According to PBE, LiFeS2 (P-3m1) has an electronic DOS in a window of about ±0.2 eV centered on the Fermi energy of 0.920 states/eV per atom, a Fermi-surface average of vF of 1.110 10⁵ m/s, a spin polarization around the Fermi energy of -99.35 % and a highest spin moment of any atom of 0.943 Bohr magnetons.
At the r2SCAN+rVV10 level, NiV2S4 (C2/m) shows an electronic DOS in a window of about ±0.2 eV centered on the Fermi energy of 0.665 states/eV per atom.
At the revPBE level, L12 Pt3Al (+1.5% uniaxial deformation along [110]) shows an electronic DOS in a window of about ±0.2 eV centered on the Fermi energy of 0.661 states/eV per atom and a Fermi-surface average of vF of 3.869 10⁵ m/s.
At the LDA level, InBP2 (R3m) (+3% biaxial strain in the (10-10) plane, other dimensions held) shows an electronic DOS in a window of about ±0.2 eV centered on the Fermi energy of 0.070 states/eV per atom.